Simulation summary

When interstitial Mg (Mg_i) in orthorhombic NiSi (space group Pnma) is calculated with r2SCAN meta-GGA (remark: not checked against measurements; it pushes an atom of Ni off its site), the dissolution energy of Mg, referenced to bulk Mg is 3.01 eV.
We ran r2SCAN meta-GGA on a Rh substitutional on Cu (Rh_Cu) in tetragonal Al2Cu (space group I4/mcm) (Δμ_i ≤ 0 and vacancy E_f ≥ 0 as the only bounds on the rich limits, no limits from other compounds) (remark: not checked against measurements) and found that its dissolution energy of Rh from bulk Rh (Cu-rich) is -1.64 eV and its dissolution energy of Rh from bulk Rh (Al-rich) is -2.13 eV.
When amorphous MoN with one added Si atom (geometry-optimized from the largest cavities, site average) is calculated with RPBE on r2SCAN geometries (remark: not checked against measurements; a learned potential made the glass), the dissolution energy relative to bulk Si is -0.02 eV.
We ran PBEsol on r2SCAN geometries on Cu on Ti's site in Ti (space group P63/mmc) (remark: not checked against measurements) and found that its dissolution energy of Cu, referenced to bulk Cu is 0.13 eV.
When a Hf substitutional on Al (Hf_Al) in cubic AlNi (space group Pm-3m) (Δμ_i ≤ 0 and vacancy E_f ≥ 0 as the only bounds on the rich limits, no limits from other compounds) is calculated with optB86b-vdW on r2SCAN geometries (remark: not checked against measurements), the dissolution energy of Hf from bulk Hf (Ni-rich) is -0.55 eV and the dissolution energy of Hf from bulk Hf (Al-rich) is 0.52 eV.
When an Al substitutional on C (Al_C) in cubic TaC (space group Fm-3m) (Δμ_i ≤ 0 and vacancy E_f ≥ 0 as the only bounds on the rich limits, no limits from other compounds) is calculated with r2SCAN meta-GGA (remark: not checked against measurements), the dissolution energy of Al from bulk Al (Ta-rich) is 5.36 eV and the dissolution energy of Al from bulk Al (C-rich) is 5.99 eV.
We ran rev-vdW-DF2 on r2SCAN+rVV10 geometries on one HF molecule in glassy Si4O5N2 (deepest energy well in a single cell, centered 2.57 Å from the closest atom of the undisturbed matrix, with a closest contact of 1.63 Å between H and O) (remark: not checked against measurements; a learned potential made the glass; for the intact gas, which may also react with the glass) and found that its solution energy (relative to the free gas, negative if bound) is -0.50 eV.
When a Co substitutional on N (Co_N) in cubic TiN (space group Fm-3m) (Δμ_i ≤ 0 and vacancy E_f ≥ 0 as the only bounds on the rich limits, no limits from other compounds) is calculated with optB86b-vdW on r2SCAN geometries (remark: not checked against measurements), the dissolution energy of Co from bulk Co (Ti-rich) is 2.77 eV and the dissolution energy of Co from bulk Co (N-rich) is 5.28 eV.
When Al at a substitutional site (Al_Hf) in hexagonal Hf (space group P63/mmc) is calculated with RPBE on r2SCAN geometries (remark: not checked against measurements), the dissolution energy of Al, referenced to bulk Al is -0.58 eV.
We ran rev-vdW-DF2 on r2SCAN+rVV10 geometries on one He atom in 7 at.% F-doped silica glass (SiOF) modeled as Si36F8O68 (deepest energy well in a single cell, centered 3.17 Å from the closest atom of the undisturbed matrix, with a closest contact of 3.18 Å between He and O) (remark: not checked against measurements; the glass is a bond-switching model) and found that its solution energy (relative to the free gas, negative if bound) is -0.06 eV.
When one He atom in glassy Si2N2O (deepest energy well in a single cell, centered 2.75 Å from the closest atom of the undisturbed matrix, with a closest contact of 2.76 Å between He and O) is calculated with rev-vdW-DF2 on r2SCAN+rVV10 geometries (remark: not checked against measurements; a learned potential made the glass), the solution energy (relative to the free gas, negative if bound) is -0.04 eV.
When one HCl molecule in P-doped silica glass (PSG, atomic P/Si = 1/8, Si32P4O74 supercell) (deepest energy well in a single cell, centered 3.06 Å from the closest atom of the undisturbed matrix, with a closest contact of 1.86 Å between H and O) is calculated with r2SCAN on r2SCAN+rVV10 geometries (remark: not checked against measurements; the glass is a bond-switching model; for the intact gas, which may also react with the glass), the solution energy (relative to the free gas, negative if bound) is -0.17 eV.
We ran r2SCAN meta-GGA on amorphous HfSiO4 with one added Mo atom (q = +3, midgap Fermi level, mean over the most stable site in each supercell) (remark: not checked against measurements; a learned potential made the glass) and found that its dissolution energy relative to bulk Mo is 2.08 eV and its solution energy (atomic Mo reference) is -3.54 eV.
We ran rev-vdW-DF2 on r2SCAN+rVV10 geometries on one triplet O2 molecule in amorphous carbon-doped silicon oxide (SiCOH) with a methyl/Si molar ratio of one third (represented by Si30C10O55H30) (deepest energy well in a single cell, centered 2.75 Å from the closest atom of the undisturbed matrix, with a closest contact of 2.55 Å between O and H) (remark: not checked against measurements; the glass is a bond-switching model; the search can miss sites where the gas takes an electron or reacts) and found that its solution energy (relative to the free gas, negative if bound) is -0.21 eV.
We ran r2SCAN meta-GGA on an interstitial Ir atom in amorphous hydrogenated silicon carbonitride, a-SiCN:H, containing 39 at.% H (q = +3, midgap Fermi level, mean over the most stable site in each supercell) (remark: not checked against measurements; the glass is a bond-switching model; the glass settled further in some cells) and found that its dissolution energy relative to bulk Ir is 7.24 eV and its solution energy (atomic Ir reference) is 0.13 eV.
When an extra La atom in amorphous Si2N2O (charge +1, Fermi level at mid-gap, mean over cells' lowest sites) is calculated with DD-PBE0 on r2SCAN geometries (remark: not checked against measurements; a learned potential made the glass; the guest binds to a flaw of the glass in some cells; the glass settled further in some cells), the solution energy (atomic La reference) is -6.72 eV.
We ran rev-vdW-DF2 on r2SCAN+rVV10 geometries on one He atom in glassy TiO2 (deepest energy well in a single cell, centered 2.49 Å from the closest atom of the undisturbed matrix, with a closest contact of 2.52 Å between He and O) (remark: not checked against measurements; a learned potential made the glass) and found that its solution energy (relative to the free gas, negative if bound) is 0.13 eV.
We ran rev-vdW-DF2 on r2SCAN+rVV10 geometries on one Ar atom in glassy Al2SiO5 (deepest energy well in a single cell, centered 2.46 Å from the closest atom of the undisturbed matrix, with a closest contact of 2.73 Å between Ar and O) (remark: not checked against measurements; a learned potential made the glass) and found that its solution energy (relative to the free gas, negative if bound) is 0.40 eV.
We ran PBEsol on r2SCAN geometries on amorphous GeO2 with one added Li atom (q = +1, midgap Fermi level, mean over the most stable site in each supercell) (remark: not checked against measurements; a learned potential made the glass) and found that its dissolution energy relative to bulk Li is -3.36 eV and its solution energy (atomic Li reference) is -5.04 eV.
When Cl trapped at a vacancy of Al in Ru2Al3 (space group I4/mmm) (the lowest of the inequivalent Al sites, Cl next to 4 Ru and 5 Al, including the vacancy's formation, Cl taken from HCl with release of H2, removed Al referred to the pure element) is calculated with r2SCAN meta-GGA (remark: not checked against measurements), the energy of solution ΔE_sol (ZPE not included) is 3.92 eV and the dissolution energy including zero-point vibrational energy is 3.93 eV.
When Sr interstitial in carbon-doped oxide (SiCOH) with CH3:Si = 2:3 (q = +2, midgap Fermi level, mean over the most stable site in each supercell) is calculated with r2SCAN meta-GGA (remark: not checked against measurements; the glass is a bond-switching model), the dissolution energy relative to bulk Sr is -1.40 eV and the solution energy (atomic Sr reference) is -3.23 eV.
We ran r2SCAN meta-GGA on Ru on Nb's site in NbN (space group P-6m2) (rich limits set by the pure elements or spontaneous vacancies, ignoring other compounds) (remark: not checked against measurements) and found that its dissolution energy of Ru from bulk Ru (Nb-rich) is 3.82 eV and its dissolution energy of Ru from bulk Ru (N-rich) is 1.16 eV.
When an extra Ru atom in methyl-doped organosilicate glass (SiCOH) at one CH3 to three Si (q = +2, midgap Fermi level, mean over the most stable site in each supercell) is calculated with r2SCAN+rVV10 on r2SCAN geometries (remark: not checked against measurements; the glass is a bond-switching model), the dissolution energy relative to bulk Ru is 6.80 eV and the solution energy (atomic Ru reference) is 0.13 eV.
We ran r2SCAN meta-GGA on a Mo substitutional on Sc (Mo_Sc) in cubic ScAl3 (space group Pm-3m) (remark: not checked against measurements) and found that its defect formation energy of dissolved Mo, chemical potentials fixed by bulk Mo and bulk Sc is 1.64 eV.